DFT results

Calculations on the encounter complex of TiI₄ and HN(CH₃)₂ in the gas-phase protolysis yielding Ti(N(CH₃)₂)I3 and HI (multiplicity = 1) with ωB97X-D3(BJ) yield a titanium–iodine distance for the bond that the reaction cleaves of 2.55 Å, a Ti–I Mayer BO (bond cleaved in the reaction) of 1.21, a hydrogen–nitrogen distance for the bond that the reaction cleaves of 1.02 Å, a H–N Mayer BO (bond cleaved in the reaction) of 0.94, a Ti–N distance (bond formed in the reaction) of 2.32 Å and a Ti-N Mayer bond order (bond formed by the reaction) of 0.41.

Calculations on gaseous TiI(NMe2)3 with PBE0-D3(BJ) yield a d(Ti-I), centre to ligand of 2.660 Å, a d(Ti-N), centre to ligand of 1.868 Å, a q_IAO of the central Ti of 1.19 e and a net Bader charge on the Ti center of 2.02 e.